DFT results

Q: What does HSE06 on r2SCAN geometries give for an O atom (bonded to 1 Ga and 3 Zn; 3.31 Å from the defect) at interstitial H (charge -1; as a hydroxyl; nearest metals Ga at 2.5 Å, Ga at 2.5 Å, Ga at 2.6 Å, Ga at 3.0 Å and Ga at 3.1 Å) in amorphous gallium zinc oxide with an atomic Ga:Zn ratio of 2:1 (remark: such values missed their lab check; a learned potential made the glass; metals trap two of the electrons; includes a lasting rearrangement of the glass)?
A: The ¹⁷O QCC (C_Q) is 2.98 MHz.

Task: estimate the LDA result for anti-aligned bilayer MgBr₂ under interlayer sliding (initial stacking AbC AcB, final stacking AbC BaC) (bottom-up stacking notation, uppercase anions) (remark: the same calculation in r2SCAN+rVV10 missed its lab check).
Answer: width of a shear stacking boundary according to the Frenkel-Kontorova model 3.57 nm

Q: What does r2SCAN give for a Ga atom (bonded to 4 O; 3.61 Å from the defect) at an O vacancy holding one H (charge -1; as H on metal; the missing O was bonded to 1 In and 3 Zn; nearest metals Zn at 1.7 Å, In at 1.8 Å, Zn at 2.2 Å, Zn at 2.5 Å and Zn at 3.5 Å) in amorphous indium gallium zinc oxide with an atomic ratio of In:Ga:Zn = 1:1:2 (remark: not checked against measurements; a learned potential made the glass; it may ionize in a larger cell; metals trap two of the electrons, and in HSE06 such forms are almost never as stable as charge +1; without the cell's charged background, about 0.2 eV higher per unit of positive charge; with the core hole its sign may differ)?
A: The Ga 1s BE shift (initial state only) vs. mean Ga BE of the defect-free film is -0.21 eV and the initial-state contribution to the Ga 1s binding energy shift, referenced to the same atom with no defect present is -0.01 eV.

Task: estimate the ωB97M-V/SMD//B3LYP-D4 result for the first-formed intermediate in the aqueous reaction of H₃PO₄ with the SiO₂ model cluster SiF₃-OSiH₃ that cleaves the silicon–oxygen bond (4 further explicit waters, etchant at 1 mol/L, associative path; at this point: adduct).
Answer: Wiberg bond index of the Si–O bond to the leaving group 0.71, net atomic charge of the silicon centre from intrinsic atomic orbitals 2.01 e and IAO charge on the leaving O -1.02 e

Task: estimate the ωB97M-V//ωB97X-D3(BJ) result for the reaction of Ga(C₂H₅)(OH)₂ with H₂O to form Ga(OH)₃ and C₂H₆ in the gas phase.
Answer: ΔH of reaction at 298 K -60.7 kJ/mol, reaction Gibbs energy Δ_rG at 100 °C and 1 bar -57.0 kJ/mol, reaction Gibbs energy Δ_rG at 200 °C and 1 bar -56.4 kJ/mol, reaction Gibbs energy Δ_rG at 300 °C and 1 bar -55.8 kJ/mol and reaction Gibbs energy Δ_rG at 400 °C and 1 bar -55.2 kJ/mol

Task: estimate the r2SCAN-D4/SMD//B3LYP-D4 result for Si–Ge bond cleavage in SiH₂(GeH₃)-GeH₃ (a cluster model of SiGe) by OH⁻ in aqueous solution (plus 6 explicit H2O, etchant conc. 1 M, proceeding directly with no adduct on a path other than the lowest found) (remark: this method missed its lab check; ωB97M-V's barriers for Ge and SiGe are far above those from measured etch rates).
Answer: activation free energy at 25 °C (largest rise from the reactants or any earlier minimum) 55.2 kJ/mol

Q: What does RPBE//rev-vdW-DF2 give for the reaction Ir(CH3C(O)CHC(CH2)O)(acac)* → Ir(acac)* + CH3C(O)CHC(CH2)O* on Ir(100) (acac: acetylacetonate) (remark: the barrier may be far too high, as the path may not begin at the reactant's lowest pose)?
A: The energy barrier for the surface reaction from the adsorbed initial state is 0.57 eV.

Task: estimate the ωB97M-V//ωB97X-D3(BJ) result for gaseous Fe(CO)3(py) (name: tricarbonyl(pyridine)iron).
Answer: ground state multiplicity M 3

Task: estimate the r2SCAN result for Ba on Hf's site next to W on Hf's site in monoclinic HfO2 in P21/c (in its lowest form at each charge) (remark: the supercell may bias an open shell's anisotropy; not checked against measurements).
Answer: slope of defect formation energy vs. (001) biaxial tensile strain, charge state -1, Fermi level at VBM -273 meV/% and formation energy change per unit tensile strain under [100] uniaxial stress, q = -1, E_F at the valence band maximum -147 meV/%

Q: What does LAK on r2SCAN geometries give for a Ga atom (neighbours O at 1.90, 1.90, 1.93, 2.01 and 2.03 Å; nearest metal Ga at 2.86 Å; 3.57 Å from the defect) at an O vacancy (charge +2; the missing O was bonded to 3 Ga; nearest metals Ga at 1.4 Å, Ga at 2.0 Å, Ga at 2.3 Å, Ga at 2.7 Å and Ga at 3.3 Å) in amorphous form of Ga₂O₃ (remark: such values missed their lab check; a learned potential made the glass)?
A: The NQCC C_Q for Ga-71 is -18.0 MHz and the asymmetry parameter of the nuclear quadrupole interaction is 0.87.

Task: estimate the detailed balance with unit sticking on r2SCAN+rVV10//rev-vdW-DF2 result for SiHBr₃ on Si-terminated Mo₅Si₃(110) (remark: the same calculation in rev-vdW-DF2 missed its lab check on binding energies).
Answer: log10 of the rate constant for desorption in s⁻¹ at 200 °C 11.3, log10 of the rate constant for desorption in s⁻¹ at 300 °C 12.2 and log10 of the rate constant for desorption in s⁻¹ at 400 °C 12.7

Task: estimate the r2SCAN result for an In atom (neighbours O at 2.07, 2.13, 2.15, 2.21, 2.27 and 2.43 Å; nearest metal Ga at 2.94 Å; 4.46 Å from the defect) at an O vacancy with one H 3.4 Å away (charge 0; as H on metal; the missing O was bonded to 2 In and 1 Ga; the metals nearest to the vacant site are In at 2.0 Å, In at 2.1 Å, In at 3.4 Å, In at 3.5 Å and In at 3.7 Å) in amorphous indium gallium oxide with an atomic In:Ga ratio of 3:1 (remark: not checked against measurements; a learned potential made the glass; this method's Ga and In couplings were 30 to 70% too small in two measured radicals; the isotropic part lacks core polarization; this form is never the stable one in HSE06).
Answer: ¹¹⁵In isotropic hyperfine coupling constant 45.1 MHz, A_min(¹¹⁵In) (hyperfine principal value of smallest magnitude) 43.4 MHz, ¹¹⁵In hyperfine coupling tensor principal component (intermediate in magnitude) 44.0 MHz and A_max(¹¹⁵In) (hyperfine principal value of largest magnitude) 47.9 MHz

Q: What does r2SCAN give for Sn substituting for Zn neighboring Si substituting for Zn in ZnO (charge +2, Cs symmetry, local vibrational mode: the 6th highest of 6, mostly of atoms other than the defect's Si, in a phonon gap)?
A: The fraction of the mode's kinetic energy on one O atom 1.62 Å from the defect Si atom is 0.13, the kinetic energy distribution (KED) fraction for the more strongly contributing of 2 O atoms located 1.66 Å from the defect Si is 0.13, the fraction of the mode's kinetic energy localized on the defect's Si atom is 0.09, the mode kinetic energy fraction on O at 1.66 Å from the defect Si atom (lower value of 2 such neighbors) is 0.09, the fraction of the mode's kinetic energy on one O atom 1.67 Å from the defect Si atom is 0.08 and the mode KE fraction on one nearby Zn is 0.06.

Task: estimate the r2SCAN+rVV10 result for the band of the O-H stretch of hydrogen-bonded OH bonded to Si (one mode per cell) at the reacting site before the step Hf-O-H* + Zr(NMe2)4 → Hf-O-Zr(NMe2)3* + HNMe2 (earlier: HfCl4 binds at O-H and loses Cl as HCl, then H2O replaces the grafted group's Cl with OH, releasing HCl (three times)) on hydroxylated α-cristobalite SiO₂(101) (single silanols, 4.9 OH/nm²) (1.6 nm² surface cell) (remark: such values missed their lab check in r2SCAN+rVV10; rough for a hydrogen-bonded group).
Answer: anharmonic wavenumber ν̃_anh (Morse approximation) 3090 cm-1

Task: estimate the PBEsol on HSE06 geometries result for a regular C-C bond with added 2 F (charge -2; 0.2 Å into the amorphous SiO2 from the interface at the Si face (0001) of 4H-SiC; nearest its centre are H at 0.6 Å, C at 1.2 Å and F at 1.4 Å) in a stack of 4H-SiC/SiO₂ heterostructure formed on the polar faces (model no. 4) (remark: atoms' shifts narrowly missed their lab check; one small model of the interface; the passivant doesn't stay bonded at the defect).
Answer: defect-induced Si 2p core-level binding energy shift (initial-state approximation, single atom at 3.7 Å from the defect centre, 3rd highest in value of 3 groups there) -1.33 eV, defect-induced Si 2p core-level binding energy shift (initial-state approximation, single atom at 3.7 Å from the defect centre, 2nd highest in value of 3 groups there) -1.07 eV, initial-state Si 2p BE shift due to the defect for the atom with the highest of 3 distinct values 3.7 Å from its center -0.78 eV, O 1s ΔBE due to the defect (initial state, single atom, r = 3.7 Å from the defect centre) -0.92 eV, O 1s ΔBE due to the defect (initial state, single atom, r = 3.9 Å from the defect centre) -0.99 eV and Si 2p ΔBE due to the defect (initial state, single atom, r = 4.0 Å from the defect centre) -0.92 eV

Task: estimate the PBEsol on HSE06 geometries result for Ag on Si's site in zinc-blende SiGe in F-43m (an ordered alloy, charge 0, spin 1/2, about Cs symmetry, nucleus: Ge with 3 Si at 2.35 to 2.40 Å and 1 Ag at 2.51 Å, 4.02 Å from the atom with the most spin) (remark: not the lowest state that a search found; not HSE06's ground state; may be spin-contaminated; sensitive to the k-mesh; rough, as it's sensitive to the k-mesh; the isotropic part lacks core polarization).
Answer: a_iso(⁷³Ge) 15.7 MHz and ⁷³Ge anisotropic hf coupling A_aniso (A∥ = A_iso + 2A_aniso) 4.09 MHz